DFT results

| formula | symmetry | system | theory | remark | result |
|---|---|---|---|---|---|
| Rb5LiO2Te | P4/mmm | Rb on Li's site, in the growth that favours it most | r²SCAN+rVV10 with HSE06 band edges | - | formation energy in the +1 charge state with the Fermi level at the valence band maximum 0.10 eV; formation energy in the 0 charge state with the Fermi level at the valence band maximum 0.80 eV |
| Co4Pd2Pt | Cmmm, No. 65 | - | r²SCAN + SOC | - | orbital contribution to the Pt magnetic moment with spins oriented along the a axis 0.095 Bohr magnetons; Pd orbital moment for magnetization along the c axis 0.029 Bohr magnetons; Pt orbital moment for magnetization along the c axis 0.096 Bohr magnetons |
| La2PtAuAl6 | P4mm, No. 99 | - | DFT (r2SCAN) | - | electric field gradient Vzz at Pt -1.33 ×10²¹ V/m²; asymmetry parameter η of the Pt EFG tensor 0.00; electric field gradient Vzz at Au 1.04 ×10²¹ V/m²; asymmetry parameter η of the Au EFG tensor 0.00; magnitude of e²qQ/h at the Au site 13.8 MHz; highest-frequency Au NQR line 6.90 MHz |
| Ti(PO4)F | C2/c, No. 15 | - | DFT (r2SCAN) | - | RMS atomic displacement (O, a axis, 298 K) 0.092 angstrom; √⟨u_b²⟩ of O at 298 K 0.088 angstrom; u_rms of O along c at 298 K 0.093 angstrom; RMS atomic displacement (F, a axis, 298 K) 0.108 angstrom; √⟨u_b²⟩ of F at 298 K 0.099 angstrom; u_rms of F along c at 298 K 0.107 angstrom |
| Hf2VIr3 | R-3m, No. 166 | - | DFT (r2SCAN) | - | electric field gradient Vzz at Ir -19.8 ×10²¹ V/m²; asymmetry parameter η of the Ir EFG tensor 0.42; magnitude of e²qQ/h at the Ir site 391 MHz; highest-frequency Ir NQR line 201 MHz |
| cadmium selenide | P6_3mc, No. 186 | - | r²SCAN+rVV10 and r²SCAN | - | polaron effective mass mp* (holes) 1.3 m₀ |
| In0.4375Al0.4375Ga0.125As0.25P0.75/indium phosphide heterojunction, coherently strained to (001)-oriented InP | - | - | HSE06 + SOC | - | CBO (InP relative to In0.4375Al0.4375Ga0.125As0.25P0.75) -0.456 eV |
| BiSeI | Pnma | - | HSE06 + SOC | - | relaxation-time-normalized electrical conductivity of the undoped crystal at 600 K 2e-05 ×10¹⁸ per Ω m s |
| tetragonal CdZnTe2 (001) [zincblende (100)]/cubic indium arsenide (100) heterojunction, lattice match 3 | - | - | r²SCAN+rVV10 with dielectric-dependent hybrid r²SCAN band edges | not checked against measurements | VBO (CdZnTe2 relative to InAs) -0.04 eV |
| Rb3NaCu2F9 | P-3m1 | - | r²SCAN shifted to the HSE06 gap | - | α_dir(589 nm) 11 per μm; ideal solar cell efficiency η (thickness L = 0.5 μm, direct absorption) 17.3 % |
| AgV3O8 | P21/m | - | HSE06 + SOC | - | 900 K intrinsic carrier concentration 4.3e+15 per cm³ |
| Zr51Si29P20 glass (at.%) | - | - | DFT (r2SCAN) | a learned potential made the glass; the density missed its lab check | mean coordination by solid-angle shells 10.667; mean bond length by solid-angle shells 2.95 Å |
| Li3Zn2Sn4 | P6_3/mmc, No. 194 | electrons | HSE06 + SOC | - | Seebeck coefficient at 300 K and a carrier concentration of 1e+18 cm⁻³ 6 μV/K; Seebeck coefficient at 300 K and a carrier concentration of 1e+19 cm⁻³ 6 μV/K; Seebeck coefficient at 300 K and a carrier concentration of 1e+20 cm⁻³ 6 μV/K |
| Ba3AuN | P21/m | 197Au Mössbauer spectrum | r²SCAN+rVV10 | - | ΔEQ(Au) -2.09 mm/s; electric field gradient Vzz at Au -19.7 ×10²¹ V/m²; asymmetry parameter η of the Au EFG tensor 0.08 |
| NiAs2O | C2/m, No. 12 | - | DFT (r2SCAN) | - | Ni 3d partial density of states at the Fermi level per eV per Ni atom 0.33; As 4s partial density of states at the Fermi level per eV per As atom 0.030; As 4p partial density of states at the Fermi level per eV per As atom 0.17; O 2p partial density of states at the Fermi level per eV per O atom 0.19 |
| tetragonal Ta2Se (001) grown on orthorhombic zirconium disilicide (010) | - | - | r²SCAN+rVV10 | - | work of separation 1.33 J m-2; junction contact potential -0.57 eV |
| ZrTi2O | Cmmm, No. 65 | neutral missing zirconium atom (VZr), μ_Zr at the Zr-rich limit | DFT (r2SCAN) | - | unrelaxed formation energy E_f 3.95 eV |
| VNi2Ir | I-4m2, No. 119 | - | DFT (r2SCAN) | - | electric field gradient Vzz at Ir 0.30 ×10²¹ V/m²; asymmetry parameter η of the Ir EFG tensor 0.00; magnitude of e²qQ/h at the Ir site 5.86 MHz; highest-frequency Ir NQR line 2.93 MHz |
| lithium dihydrogen arsenate | Pna2_1, No. 33 | holes | HSE06 + SOC | The holes are so heavy that they may hop rather than move in bands, which the calculation assumes | peak relaxation-time-normalized power factor at 300 K 6.8 ×10¹⁰ W/(m K² s); peak relaxation-time-normalized power factor at 600 K 6.0 ×10¹⁰ W/(m K² s); peak relaxation-time-normalized power factor at 900 K 5.2 ×10¹⁰ W/(m K² s) |
| Ta6Nb5 | C2/m | - | DFT (r2SCAN) | - | lowest plasmon energy 13.74 eV |
| Ag2MgGeO4 | I-4, No. 82 | magnesium-on-silver antisite (MgAg), 2a site at x = 0, y = 0, z = 0, in equilibrium with the competing phases the host would decompose into | r²SCAN with HSE06 band edges | further charges may be stable | energy of defect formation with the Fermi level at the gap centre 0.52 eV |
| CaMgIr4 | F-43m | 193Ir Mössbauer spectrum | DFT (r2SCAN) | - | ΔEQ(Ir) -2.77 mm/s; electric field gradient Vzz at Ir -18.0 ×10²¹ V/m²; asymmetry parameter η of the Ir EFG tensor 0.00 |
| BaY2Si2O7F2 | P-1, No. 2 | vanadium substitutional on yttrium, Wyckoff position 2i (0.17, 0.2, 0.62), at the chemical potential limit that most favours the defect | r²SCAN with HSE06 band edges | - | energy of defect formation with the Fermi level at the gap centre 0.99 eV |
| cubic copper niobium sulfide (110) grown on cubic aluminum phosphide (110) | - | - | r²SCAN+rVV10 | - | work of separation 0.82 J m-2; interfacial dipole 1.16 eV |
| FrAuH2 | R-3m, No. 166 | - | r²SCAN+rVV10 | - | electric field gradient Vzz at Au -102 ×10²¹ V/m²; asymmetry parameter η of the Au EFG tensor 0.00; magnitude of e²qQ/h at the Au site 1354 MHz; highest-frequency Au NQR line 677 MHz |
| TiMnAl2 | Cmcm | - | r²SCAN + SOC | - | orbital contribution to the Ti magnetic moment with spins oriented along the a axis -0.016 Bohr magnetons; orbital contribution to the Mn magnetic moment with spins oriented along the a axis 0.017 Bohr magnetons; Mn orbital moment for magnetization along the c axis 0.018 Bohr magnetons |
| Bi2Cu5B4O14 | P-1, No. 2 | at 300 kelvin | DFT (r2SCAN) | - | heat-carrier mean free path (median) 21 nm; thermal-conductivity-weighted median phonon lifetime 8.8 ps |
| PtAgAu2Sn6 | P2_1/c, No. 14 | - | DFT (r2SCAN) | - | magnitude of e²qQ/h at the Au site 193 MHz; highest-frequency Au NQR line 102 MHz |
| PbSnTe2 | R3m, No. 160 | lead-on-tin antisite (PbSn), Δμ at the growth limit of lowest defect ΔHf | r²SCAN+rVV10 with HSE06 band edges | further charges may be stable | energy of defect formation with the Fermi level at the gap centre 0.01 eV |
| Nb3Mn2Ga3 | Immm | - | DFT (r2SCAN) | - | Curie–Weiss θ -929 K |
| CaNiOTe | P2_1/m, No. 11 | - | DFT (r2SCAN) | - | Ni spin moment magnitude (with SOC) 1.20 Bohr magnetons |
| CsSrMnI6 | P1, No. 1 | - | r²SCAN+U+rVV10 | - | Mn spin moment magnitude (with SOC) 4.52 Bohr magnetons |